{"compound": "the aqueous cleavage of the Si-Ge bond of SiH2(GeH3)-GeH3 (a cluster model of SiGe) by OH⁻ with N(CH3)4⁺", "system": "3 further explicit waters, etchant at 1 mol/L, its parts already together, associative path", "method": "PBE0-D3(BJ)/SMD//B3LYP-D4", "remark": "this method missed its lab check; a structure keeps a stray imaginary mode; the vibrations don't confirm a saddle; ωB97M-V's barriers for Ge and SiGe are far above those from measured etch rates", "activation free energy at 25 °C (largest rise from the reactants or any earlier minimum) [kJ mol⁻¹]": 50.7, "log10 of the reaction rate per bond in 1/s from the Eyring equation at 25 °C with the preassociated etchant complex at 1 M": 3.9}
{"compound": "gas-phase dissociative electron attachment e⁻ + tBuBr → CH3CBrCH3⁻ + CH3", "system": "parent molecule: tert-butyl bromide", "method": "ωB97M-V//ωB97X-D3(BJ)", "remark": "not checked against measurements", "reaction threshold energy from thermochemistry at 0 K [eV]": 3.01}